Calculated properties

At the HSE06 level, a sheet of InGaS2 (remark: doubtful) shows an ionization energy of 7.09 eV. At the r2SCAN level, a freestanding sheet of WSeTe (bilayer, 180° twist, Te on top of W) (remark: doubtful) shows an ionization energy of 5.49 eV. At the PBEsol level, monoclinic WMoP2SbAs (space group Pm, no. 6) (2/2 superlattice) shows a near-Fermi-level density of states (DOS, window half-width ≈ 0.4 eV) of 0.357 states/eV per atom. According to LDA, a freestanding sheet of tin(IV) sulfide (parallel-stacked bilayer, S on top of S) has an interlayer binding energy Eb of the two sheets of 0.066 J/m^2. At the MACE-MPA-0 (machine-learned potential) level, La2Br3Cl3 (space group P-6) (3 + 3 superlattice) shows a V/N of 29.8 Å³ per atom. At the PBEsol level, orthorhombic AlGaPAs (space group Pmm2, no. 25) (3/3 superlattice) shows an effective mass of electrons of 0.30 m_0. According to PBE, orthorhombic Ti2HfSiS8 (space group Pmmm, no. 47) (1/1 superlattice) (remark: doubtful: it includes the strain energy of another functional's geometry) has an E_form of -0.99 eV/atom. According to PBE+D3(BJ), a sheet of MnS2 (two layers, parallel, S over S) has a magnetic moment of 0.96 μB/atom. According to MACE-MPA-0+D3(BJ) (machine-learned potential), a freestanding sheet of molybdenum diselenide (parallel bilayer, Se-on-Mo stacking) has an interlayer binding energy Eb of the two sheets of 0.458 J/m^2. At the PET-OMat-S+D3(BJ) (machine-learned potential) level, a freestanding sheet of tungsten disulphide (parallel-stacked bilayer, S on top of S) shows an interlayer binding energy Eb of the two sheets of 0.380 J/m^2. At the r2SCAN level, a freestanding sheet of In2TeSe (bilayer, 180° twist, Se on top of In) (remark: doubtful) shows an ionization energy of 5.32 eV. At the PET-OMat-S (machine-learned potential) level, trigonal Ga2AlInN2As2 (space group P3m1, no. 156) (2/2 superlattice) shows an E_form of -0.04 eV/atom. At the PBEsol level, tetragonal Fe-Pd-Ni-Pt compound FePdNiPt (space group P4/mmm, no. 123) (2/2 superlattice) shows a V/N of 13.1 Å³ per atom. According to WC, C15 ZrV2 (space group Fd-3m) has a near-Fermi-level density of states (DOS, window half-width ≈ 0.4 eV) of 1.958 states/eV per atom. At the PBEsol level, hexagonal InAlO3 (indium aluminum oxide) (space group P6_3/mmc, no. 194) shows a V/N of 10.9 Å³ per atom. According to PBEsol, monoclinic MoWO6 (molybdenum tungsten oxide) (space group P2_1/m, no. 11) (2/2 superlattice) has a D_calc of 5.597 g/cm³, an average nearest-neighbor distance of 1.816 angstrom, an a of 3.972 angstrom, a b of 5.297 angstrom, a lattice constant c of 10.60 angstrom and a conventional-cell β of 90.01 deg. According to MACE-MPA-0 (machine-learned potential), PtPdSi2 (space group P21/m) has an E_form of -0.63 eV/atom. According to PET-MAD-S 1.6 (machine-learned potential), orthorhombic In2Al2AsPSb2 (space group Pmm2, no. 25) (1/1 superlattice) has a Voigt–Reuss–Hill shear modulus of 26.97 GPa and a VRH Young's modulus of 69.68 GPa. At the PBE level, tetragonal In-Mn-Ni compound In2MnNi (space group P4/mmm, no. 123) shows a D_calc of 8.520 g/cm³, an average nearest-neighbor distance of 2.766 angstrom, an a of 3.095 angstrom, a lattice constant c of 6.983 angstrom and an average bond length from In to its 13 closest atoms of 2.927 angstrom. At the PBEsol level, rhombohedral Zr3CN (space group R32, no. 155) shows a calculated energy gap of 0.00 eV. According to RPBE, tetragonal CsLu2CAs (space group P4mm, no. 99) (remark: doubtful: it includes the strain energy of another functional's geometry) has an E_form of -0.43 eV/atom. At the r2SCAN level, a freestanding sheet of germanium monoselenide (bilayer, 180° twist, Ge above a hollow site) (remark: doubtful) shows a conduction band minimum below the vacuum level of 4.38 eV. At the PET-OMat-S (machine-learned potential) level, trigonal GaAlNAs (space group P3m1, no. 156) shows an E_form of -0.26 eV/atom. According to r2SCAN, rhombohedral Co-Pd-Ni compound CoPd2Ni2 (space group R3m, no. 160) has a calculated energy gap of 0.00 eV.